formula	space group	functional	atomic volume [A^3/atom]
tetragonal GaBaLiP2	I-4m2, No. 119	DFT (PBEsol)	20.5
cubic AuW3	Fm-3m, No. 225	DFT (PBE)	16.6